DFT-PBEsol gives a single In adatom on Rh(110) a distance to the nearest Rh atom (at the easiest hop's saddle) of 2.57 Å, a height above the clean surface's outermost atom (at the easiest hop's saddle) of 1.58 Å, a Bader charge (at the easiest hop's saddle) of 0.47 e and a magnitude of its Hirshfeld spin moment (at the easiest hop's saddle) of 0.00 μB.